First-principles data

formula; space group; case; method; remark; result
gaseous SnMe3(NHtBu); -; name: (tert-butylamido)trimethyltin; binary-encounter-Bethe (BEB) theory on Hartree-Fock orbitals with an ωB97M-V threshold; not checked against measurements; "peak total electron-impact ionization cross section 25.7 Å²; electron energy at the peak of the ionization cross section 72 eV"
AlN; -; C-H pair (C_N–H_i), charge -1, spin 1/2, about Cs symmetry; DD-PBE0 on HSE06 geometries; this charge is never the stable one; "net spin on all the Al atoms 0.18 electrons; net spin on all the C atoms 0.24 electrons; net spin on all the H atoms 0.39 electrons; net spin on all the N atoms 0.18 electrons"
Si0.5Ge0.5(100)-(2×1), with one Cl on each dimer atom; -; recoil ejection of SiCl from the surface, kick along the outward normal to the group SiCl as a whole, which has 3 Si-Ge bonds to the surface and whose Si lies 2.03 Å below the highest atom, 1.22 nm² cell at 0 K, one trajectory after a recoil of 7.69 eV; r2SCAN molecular dynamics; -; "rise of the SiCl (at 125.2 fs) 3.57 Å; rise of the SiCl (at 150.55 fs) 4.03 Å; rise of the SiCl (at 179.85 fs) 4.52 Å"
model native oxide of W: a-WO3, 4.1 OH nm⁻²; -; reaction O-H* + HfCp(OMe)3 → O-Hf(C5H5)(OMe)2* + MeOH (HfCp(OMe)3 = (cyclopentadienyl)trimethoxohafnium), 1.46 nm² cell; r2SCAN+rVV10; "not checked against measurements; one patch of a glass that a learned potential made"; "reaction energy (from the separated reactants to the adsorbed products) -1.91 eV; reaction energy (from the separated reactants to the separated products) -1.77 eV; desorption energy of the gaseous product 0.14 eV"
gas-phase ion-pair formation e⁻ + SiF3(NHtBu) → SiF3⁻ + NHtBu⁺ (rearranged) + e⁻; -; -; ωB97M-V//ωB97X-D3(BJ); not checked against measurements; thermochemical threshold energy at 0 K 7.31 eV
the reaction CH2CCCH* → CH2CC* + CH* on Rh(211); -; -; r2SCAN+rVV10//rev-vdW-DF2; "not checked against measurements; the slab's lower magnetic state isn't used"; reaction energy (each species adsorbed separately) -0.68 eV
surface step RhF6* + AlCl3* → RhF5* + AlCl3F* on the Al/Rh-terminated (110) face of RhAl; -; -; RPBE//rev-vdW-DF2; this method puts whole depositions too far uphill; reaction energy (each species adsorbed separately) -3.69 eV
Cu; Fm-3m; Nb on Cu's site at the extrinsic stacking fault on (111); DFT-r2SCAN; -; "Bader charge of Nb (on the site nearest the fault plane) 1.11 e; distance from Nb to its nearest atom (on the site nearest the fault plane) 2.586 Å; Bader charge of Nb (far from the fault) 1.10 e; distance from Nb to its nearest atom (far from the fault) 2.586 Å; relaxation volume (far from the fault) 8.2 Å³"
Si(111) with one H on each top Si atom; -; etch step (*Si)SiCl3 + H(g) → *Si• + SiHCl3(g) (H• breaking the last Si-Si back bond), 1.15 nm² cell; rev-vdW-DF2//r2SCAN+rVV10; "r2SCAN+rVV10 missed its lab check on barriers; no saddle was found; semilocal DFT tends to lower or remove radicals' barriers"; overall barrier (largest rise from any state to a later one, desorption included) 0.31 eV
bare TiN(100); -; "reaction Mo(NMe2)4 → C8H23MoN4* + H* (by C-H scission, on the surface's metal atoms; Mo(NMe2)4 = tetrakis(dimethylamido)molybdenum), 1.16 nm² cell"; RPBE//r2SCAN+rVV10; "not checked against measurements; other bonds change too"; reaction energy (from the separated reactants to the adsorbed products) 0.38 eV
amorphous In-Zn oxide (In:Zn = 1:2); -; "O atom (bonded to 1 In and 3 Zn; 3.27 Å from the defect) at an O vacancy (charge 0; the missing O was bonded to 2 In and 2 Zn; nearest metals Zn at 1.7 Å, In at 1.8 Å, In at 2.1 Å, Zn at 2.9 Å and Zn at 3.5 Å)"; HSE06 on r2SCAN geometries; "such values missed their lab check; a learned potential made the glass; it may ionize in a larger cell"; quadrupole coupling C_Q of ¹⁷O 2.39 MHz
TiSi2; Fddd; interstitial O, with a the shortest axis and c the longest; DFT-PBEsol; not checked against measurements; "formation energy relative to that of O's most stable site (extreme Ti-rich limit, where a native defect costs no energy) 0.14 eV; formation energy relative to that of O's most stable site (extreme Si-rich limit, where a native defect costs no energy) 0.83 eV; formation energy relative to that of O's most stable site (chemical potentials midway between their two extremes) 0.00 eV"